DFT results

amorphous Si₀.₄₇N₀.₄₃O₀.₁ (density 2.877 g/cm³)
functional: r2SCAN+rVV10
remark: a learned potential made the glass; this method failed its lab check; its conductivities tend to be low
AF thermal conductivity at 100 K: 0.470 W/(m K)
AF thermal conductivity at 150 K: 0.742 W/(m K)
AF thermal conductivity at 200 K: 0.945 W/(m K)
AF thermal conductivity at 250 K: 1.09 W/(m K)
AF thermal conductivity at 400 K: 1.34 W/(m K)
AF thermal conductivity at 500 K: 1.42 W/(m K)

amorphous HfZrLaOxNy (Hf:Zr:La = 39:36:25, O:N = 60:40)
functional: r2SCAN+rVV10
remark: a learned potential made the glass; this method failed its lab check; its conductivities tend to be low
AF thermal conductivity at 600 K: 0.896 W/(m K)

amorphous Sn₀.₅₁Zn₀.₂₂W₀.₂Ga₀.₀₇O₁.₉₄₅
functional: r2SCAN+rVV10
remark: a learned potential made the glass; this method failed its lab check; its conductivities tend to be low
AF thermal conductivity at 100 K: 0.389 W/(m K)
AF thermal conductivity at 150 K: 0.511 W/(m K)
AF thermal conductivity at 200 K: 0.594 W/(m K)
AF thermal conductivity at 250 K: 0.653 W/(m K)
AF thermal conductivity at 400 K: 0.747 W/(m K)
AF thermal conductivity at 500 K: 0.777 W/(m K)

amorphous C-H (41 at.% H, balance C, density 1.643 g/cm³)
functional: r2SCAN+rVV10
remark: a learned potential made the glass; this method failed its lab check; its conductivities tend to be low
AF thermal conductivity at 100 K: 0.313 W/(m K)
AF thermal conductivity at 150 K: 0.480 W/(m K)
AF thermal conductivity at 200 K: 0.628 W/(m K)
AF thermal conductivity at 250 K: 0.755 W/(m K)
AF thermal conductivity at 400 K: 1.03 W/(m K)
AF thermal conductivity at 500 K: 1.14 W/(m K)

amorphous B–C–N (60 at.% B, 10 at.% C and 30 at.% N, density 2.279 g/cm³)
functional: r2SCAN+rVV10
remark: a learned potential made the glass; this method failed its lab check; its conductivities tend to be low
AF thermal conductivity at 100 K: 0.421 W/(m K)
AF thermal conductivity at 150 K: 0.746 W/(m K)
AF thermal conductivity at 200 K: 1.06 W/(m K)
AF thermal conductivity at 250 K: 1.34 W/(m K)
AF thermal conductivity at 400 K: 1.90 W/(m K)
AF thermal conductivity at 500 K: 2.12 W/(m K)

amorphous Ge₀.₂₅As₀.₁Se₀.₆₅
functional: r2SCAN+rVV10
remark: a learned potential made the glass; this method failed its lab check; its conductivities tend to be low
AF thermal conductivity at 600 K: 0.147 W/(m K)

amorphous Al₀.₃₉Hf₀.₂₅Sr₀.₂₁Y₀.₁₅O₁.₅₂
functional: r2SCAN+rVV10
remark: a learned potential made the glass; this method failed its lab check; its conductivities tend to be low
AF thermal conductivity at 100 K: 0.386 W/(m K)
AF thermal conductivity at 150 K: 0.530 W/(m K)
AF thermal conductivity at 200 K: 0.635 W/(m K)
AF thermal conductivity at 250 K: 0.711 W/(m K)
AF thermal conductivity at 400 K: 0.836 W/(m K)
AF thermal conductivity at 500 K: 0.876 W/(m K)

amorphous Hf₀.₆₆Ba₀.₁₈Al₀.₁₆O₁.₇₄
functional: r2SCAN+rVV10
remark: a learned potential made the glass; this method failed its lab check; its conductivities tend to be low
AF thermal conductivity at 600 K: 0.794 W/(m K)